Calculated properties

At the r2SCAN+rVV10 level, the reaction HCl(g) → Cl(surface) + 1/2 H2(g) on TiN(111), with a full layer of O in the places of the next N, after adsorbing 3.2 Cl per nm² (surface area of 0.93 nm² per cell) (remark: not checked against measurements; a rebuilt layer, which a real surface needn't reach) shows a mean reaction energy (from zero up to this coverage) of -1.21 eV.